DFT results

ErAuCu₄ (F-43m, #216), biaxially strained by -1.2% in the (001) plane
functional: DFT-PBEsol
density of states N(E) averaged over approximately E_F ± 0.2 eV: 1.377 states/eV per atom
spin polarisation near the Fermi level: -57.16 %
largest on-site spin moment: 2.598 Bohr magnetons
E_strain: 2.425 meV atom⁻¹
avg. in-plane stress (+ = tension): -2.381 GPa

MgY₂ScC (P4/mmm, #123)
functional: r²SCAN+SOC
density of states N(E) averaged over approximately E_F ± 0.2 eV: 0.971 states/eV per atom

Hf₃NbNi₂ (Fmm2, #42)
functional: OFR2
density of states N(E) averaged over approximately E_F ± 0.2 eV: 0.919 states/eV per atom

Pb₃Ge₅ (Pmm2, #25)
functional: SCAN
density of states N(E) averaged over approximately E_F ± 0.2 eV: 0.151 states/eV per atom

CaCu₂AlS₄ (I-42m, #121)
functional: HSEsol+SOC
remark: doubtful: the average over energy may be far from the value at the Fermi level itself, and can even change the other way
density of states N(E) averaged over approximately E_F ± 0.2 eV: 0.307 states/eV per atom

Zr₃CuGa₅ (P-62m, #189)
functional: DFT-HSE06
density of states N(E) averaged over approximately E_F ± 0.2 eV: 0.476 states/eV per atom

NbVN₂ (Imm2, #44), uniaxial strain ∥ [001]: +2.4%, transverse dimensions constant
functional: OFR2
density of states N(E) averaged over approximately E_F ± 0.2 eV: 0.135 states/eV per atom

LaHfAs (P4/nmm)
functional: DFT-HSE06
density of states N(E) averaged over approximately E_F ± 0.2 eV: 0.567 states/eV per atom
modulus of rigidity (Hill average): 41.97 GPa
isotropic Young's modulus in the Voigt–Reuss–Hill (VRH) scheme: 108.2 GPa
single-crystal elastic constant C11: 135.2 GPa
single-crystal elastic constant C12: 76.91 GPa
single-crystal elastic constant C13: 49.86 GPa